EAM (force field) predicts that intermetallic Ti₂TaMo₃ (space group Cmmm) (uniaxial strain ε = -1% along [100]) has a volume of 16.4 Å³/atom. r²SCAN predicts that Al₃N₂P (space group Imm2) (ε_biax = +0.8% in the (001) plane) has a longest distance from Al to its first shell of neighbours of 1.959 Å and a strain normal to the (001) plane of -0.907 %. PET-OMAD-S+D3(BJ) (machine-learned potential) predicts that Ba₃Mg₂As₄ (barium magnesium arsenide) (space group C2/m) (at p = 4.5 GPa) has a lowest optical phonon at the zone centre (negative if imaginary) of 76.11 cm⁻¹. RPA@r2SCAN predicts that Rb₂AuF (rubidium gold fluoride) (space group R-3m) has an energy of formation of -1.52 eV/atom. LDA gives NaLiZnO₂ (sodium lithium zinc oxide) (space group P3m1) a volume of 10.3 Å³/atom. LDA predicts that TaRu₃Ge₂ (tantalum ruthenium germanide) (space group P4/mmm) (uniaxial strain ε = -1.6% along [001]) has a density of states within about 0.2 eV of the Fermi level of 0.538 states/eV per atom. DD-PBE0 gives scandium thiophosphate (space group P-1) a calculated band gap of 2.95 eV. r²SCAN predicts that KHBr₂ (space group C2/c) (same cell size and shape as KHI₂) has a calculated smallest direct gap of 5.105 eV.